Computed values

Calculations on CsPb₂VI₈ in P-1 with r2SCAN+U+rVV10 yield an energy above hull (E_hull) of 34 meV/atom, a ρ_calc of 5.40 g/cm³ and a ΔEf with SOC of -0.792 eV/atom.

With r2SCAN+U, we obtain for YFePoO₆ in P-31c an energy separation to the next valence band of the same spin of 0.00 eV.

Calculations on MgFe₆Sn₆ in P6/mmm with r²SCAN yield a magnesium electric field gradient (Vzz) of -0.38 ×10²¹ V/m², an electric field gradient asymmetry η at the magnesium nucleus of 0.00, a magnitude of CQ(Mg) of 1.82 MHz, a position of the highest-frequency peak in the magnesium NQR spectrum of 0.547 MHz, an iron electric field gradient (Vzz) of -3.78 ×10²¹ V/m² and an electric field gradient asymmetry η at the iron nucleus of 0.63.

With r²SCAN, we obtain for La₂Pd₃Al₉ in C2/c a dNN(Pd–Al) of 2.61 Å and a dNN(La–Al) of 3.09 Å.

Calculations on CrMo2S4 in C2/c with r²SCAN yield a local magnetic moment on Cr of 3.27 μB.

With r²SCAN, we obtain for Ta₇In in Cmmm a C11 of 246 GPa, a C12 of 142 GPa, a C13 of 158 GPa, a C22 of 260 GPa, a C23 of 142 GPa and a C33 of 263 GPa.

Calculations on ordered CaGa₀.₅Al₁.₅ in Pmm2 with r²SCAN (remark: metallic, and in good metals electrons carry most of the heat) yield a Pugh's ratio B/G of 1.23, a longitudinal sound velocity of 5.72 km s⁻¹, a transverse speed of sound of 3.58 km s⁻¹, an average speed of sound of 3.94 km s⁻¹, a θD of 414 K and a theoretical minimum κL of 0.89 W/(m K).

Calculations on SeF in P1 with r2SCAN+SOC yield a r2SCAN band gap with spin-orbit coupling of 1.25 eV.

With r²SCAN, we obtain for Sc4ZrAl5 in P4/mmm a volume-normalized absorption cross section of a small nanosphere in water (400–700 nm) of 14 μm²/μm³ and a volume-normalized absorption cross section of a small nanosphere in water (700–1350 nm) of 3.6 μm²/μm³.

With r²SCAN, we obtain for ZrAu₄In in Cmmm a 4d orbital population per Zr atom (occupied states) of 3.1, an EF-referenced center of mass of the occupied Zr 4d partial DOS of -3.20 eV, a 5d orbital population per Au atom (occupied states) of 9.6, an EF-referenced center of mass of the occupied Au 5d partial DOS of -5.32 eV, a 5s orbital population per In atom (occupied states) of 1.3 and an EF-referenced center of mass of the occupied In 5s partial DOS of -6.89 eV.

Calculations on YRhAs in P2₁/m with r²SCAN yield a 4d orbital population per Y atom (occupied states) of 2.2, an EF-referenced center of mass of the occupied Y 4d partial DOS of -2.63 eV, a 4d orbital population per Rh atom (occupied states) of 8.4, an EF-referenced center of mass of the occupied Rh 4d partial DOS of -2.28 eV, a 4s orbital population per As atom (occupied states) of 1.5 and an EF-referenced center of mass of the occupied As 4s partial DOS of -11.65 eV.

With r²SCAN, we obtain for CaPb₃Cl₄F₄ in P4mm a conduction-band effective mass parallel to the ab plane of 0.54 m₀ and an effective electron mass in the c direction of 0.55 m₀.

With r²SCAN, we obtain for YPtZnGe₂ in I-4m2 a wavelength of the dip in R(λ) of 510 nm and a reflectance R(λ_dip) of 46 %.

With r²SCAN, we obtain for Na₂Cr₂USe₆ in C2/m a 300 K effective density of valence-band states NV of 1.1e+20 per cm³, an energy separation to the next valence band of the same spin of 0.08 eV and an energy distance to the opposite-spin VBM of 0.79 eV.

With r²SCAN, we obtain for ScRuCuZn in Pmmm an electronic density of states at the Fermi level N(EF) of 0.20 per eV per atom.

With r²SCAN, we obtain for Y₈RuCu₂ in C2/m a C46 of 7.5 GPa.

Calculations on orthorhombic Eu₂TiO₅ with r²SCAN yield a bulk modulus K of 136 GPa.

With r²SCAN, we obtain for ScPd₃Au₂ in Cmmm an elastic shear modulus of 56.8 GPa, a Young's modulus E of 152 GPa, a Poisson coefficient of 0.34, a ρ_calc of 12.9 g/cm³, a bulk modulus of 159 GPa and a universal anisotropy factor AU of 0.52.

With r2SCAN+rVV10, we obtain for K₃Y₃PuSe₈ in R-3m a potassium electric field gradient (Vzz) of -1.34 ×10²¹ V/m², an electric field gradient asymmetry η at the potassium nucleus of 0.20, a magnitude of CQ(K) of 1.95 MHz, a position of the highest-frequency peak in the potassium NQR spectrum of 0.981 MHz, an yttrium electric field gradient (Vzz) of 1.64 ×10²¹ V/m² and an electric field gradient asymmetry η at the yttrium nucleus of 0.53.

With r2SCAN+U, we obtain for FrCuVF₆ in Imma a francium electric field gradient (Vzz) of 6.94 ×10²¹ V/m², an electric field gradient asymmetry η at the francium nucleus of 0.25, a copper electric field gradient (Vzz) of 27.4 ×10²¹ V/m², an electric field gradient asymmetry η at the copper nucleus of 0.03, a magnitude of CQ(Cu) of 146 MHz and a position of the highest-frequency peak in the copper NQR spectrum of 72.9 MHz.

Calculations on Li₃Ac₂InPb₄ in P-4m2 with r²SCAN yield an interband ε2 averaged over 800–2500 nm of 18.

Calculations on Y2Pt4Ge3Sb in P-4m2 with r²SCAN yield an imaginary part of the dielectric constant due to interband transitions at 3 eV of 12 and an imaginary part of the dielectric constant due to interband transitions at 5 eV of 9.5.

With r²SCAN, we obtain for Fe₆NiPt₁₂ in R-3 a volume of 14 Å³ per atom.

Calculations on Rb3K2CuAs2 in R-3m with r2SCAN+rVV10 shifted to the HSE06 gap yield a static index of refraction (electronic only) of 2.42, an ε∞ of 5.85, a refractive index n (λ = 589 nm) of 2.89, a long-wavelength birefringence of 0.303, a Δn at 589 nm of 0.552 and an energy at which direct absorption first reaches 1 per micrometre of 2.18 eV.